* SnCl4 on a (2×2)-O overlayer at fcc hollows on Ir(111), θ_O = 1/4 ML, not dissociated, surface concentration 0.98E14 cm-2: r²SCAN+rVV10 (remark: at best metastable, as a reacted form is lower in r2SCAN+rVV10) d_min(Sn_ads-Ir_surf) 2.60 Å, d_min(Cl_ads-Ir_surf) 2.38 Å, largest Sn-Cl bond length change upon adsorption 0.412 Å